Simulation summary

Compound  Space group  System  Method  Result
orthorhombic Nb5Ge4  Pnma  -  DFT (PBEsol)  shear modulus 77 GPa; modulus of elasticity 203 GPa
Y2Cu2Se  R-3m  (0001) surface  r2SCAN+D4  surface energy per unit area 1.1 J/m^2